We ran ωB97M-V//r²SCAN+rVV10 with a CCSD(T) cluster correction on the etch step (*O)2SiF(OH) + HF(g) + NH3(g) → (*O)2SiF2 + H2O(g) + NH3(g) (HF replacing OH, with NH3 as the proton's relay) on amorphous SiO2 slab with an areal density of 4.1 OH per nm² (Si site, starting bonds (Å): F 1.59, O 1.59, O 1.61, O 1.63, cell 1.45 nm²) (remark: r2SCAN+rVV10 missed its lab check on barriers; a higher saddle may lie on the way; a lower path may exist; one patch of a glass that a learned potential made; one site of one small amorphous model; the products lie above the transition state; the reference surface relaxed to a lower form; the saddle covers only a later part of the step; the surface is metastable, as it has a lower form) and found that its activation barrier (from the adsorbed state) is 0.57 eV, its transition-state energy (relative to the separated reactants) is -0.81 eV and its overall barrier (largest rise from any state to a later one, desorption included) is 1.10 eV.

When the reaction N-H* + N-Zr(C5H5)(NMe2)2* → (N)2Zr(C5H5)(NMe2)* + HNMe2 (later ligand exchange; following N-H* + ZrCp(NMe2)3 → N-Zr(C5H5)(NMe2)2* + HNMe2; the grafted Zr is bonded to one NH of the surface) on β-Si3N4(0001) terminated with 6.0 NH2 and 6.0 NH groups per nm² (lateral cell size 1.50 nm²) is calculated with HSE06-D3(BJ)//r²SCAN+rVV10 with a ωB97M-V cluster correction (remark: r2SCAN+rVV10 missed its lab check on barriers; may be largely strain), the activation barrier is 0.87 eV and the reverse barrier (from the adsorbed products) is 1.00 eV.

When the etch step *HfF2 + HF(g) → *HfF2-F + H (on 1 O), where F is shared with Hf (HF splitting its H-F bond; once the site has reacted with 2 HF) on clean m-HfO2(001) (A = 1.06 nm² per surface cell) is calculated with HSE06-D3(BJ)//r²SCAN+rVV10 (remark: not checked against measurements; a barrierless path may exist; a higher saddle may lie on the way; a lower path may exist; the saddle covers only a later part of the step; the saddle may be that of another motion; the surface is metastable, as it has a lower form), the activation barrier (from the adsorbed state) is 0.40 eV and the transition-state energy (relative to the separated reactants) is -0.07 eV.

We ran rev-vdW-DF2//r²SCAN+rVV10 on the etch step Cl(g) → Cl (on the site's own Si), with the surface's Ge-Si parted (the first reaction of Cl• near the Si-Si back bond of (*Ge)(*Si)SiCl2; once the site has reacted with 1 Cl2; Ge in place of one of the site's Si neighbours) on (2×1) Si(100) with one chlorine atom chemisorbed on each atom of the surface dimers (1.18 nm² slab model) (remark: r2SCAN+rVV10 missed its lab check on barriers; another bond may react more easily; includes the strain of a crowded layer; semilocal DFT tends to lower or remove radicals' barriers) and found that its activation barrier (from the adsorbed state) is 0.01 eV and its reverse barrier is 1.95 eV.